Calculated properties

Calculations on LaRu2Cd2B (space group P4/mmm, No. 123) with DFT (PBEsol) yield a bulk modulus of 136 GPa.

Calculations on Mo4S4Se3Te (space group P3m1, No. 156) with GFN1-xTB (tight binding) (remark: doubtful: it relaxed to a cell whose proportions differ from the given one's by over 8%) yield a bulk modulus of 52 GPa.

With DFT-LDA, we obtain for rock-salt BaTe (space group Fm-3m) a bulk modulus of 35 GPa. Experimentally, it has a bulk modulus of 35.8 GPa.

With MACE-MPA-0 (machine-learned potential), we obtain for inverse perovskite Ba3PbO a bulk modulus of 35 GPa.

Calculations on copper with DFT-LDA yield a bulk modulus of 186 GPa. Measurements on it find a bulk modulus of 137.8 GPa.

Calculations on BeHgS2 (space group R3m, No. 160) with MACE-MPA-0 (machine-learned potential) yield a bulk modulus of 62 GPa.

Calculations on layered LCO with DFT (PBE) yield a bulk modulus of 146 GPa. As measured, it has a bulk modulus of 149 GPa.

With PBE+D3(BJ), we obtain for ordered AlSe0.5S0.5 (space group P-6m2, No. 187) a bulk modulus of 32 GPa.